Computed values

compound, space group, method, result
Sn, "Cmcm, no. 63", r²SCAN, distance from Sn to its farthest first-shell neighbor 2.875 Å
MnSn2TaO8, Cmmm, MACE-MPA-0 (machine-learned potential), volume per atom 12.0 Å³/atom